Calculated properties

compound & theory & remark & migration barrier of the pair of substitutional Ga and a vacancy on Au sites [eV] \\
\hline
Ga diffusion in the fcc Au matrix, away from grain boundaries & r2SCAN & this method missed its lab check & 0.29 \\